Calculated properties

compound & case & theory & remark & reactive adsorption energy (against half a free Al2Me6 molecule) [eV] \\
\hline
AlMe3 adsorbed on bare β-Si3N4(10-10) & coverage 0.76 per nm², reacted: split into AlCH3 (on N) and 2 × CH3 (on Si), 2 Al-C bonds opened & HSE06-D3//r2SCAN+rVV10 & not checked against measurements & -8.02 \\